Simulation summary

H interstitial near the nitrided SiO2/4H-SiC interface on the polar faces, 1.9 Å inside amorphous SiO2 from interface 1 between nitrided SiO2 and the (0001) Si face of 4H-SiC, coordinated by 1 N (q = +1) or 1 Si (q = -1) by HISS (remark: one site in one model; the same calculation in HSE06 missed its lab check) => (+1/-1) charge transition level above the VBM of 4H-SiC 2.64 eV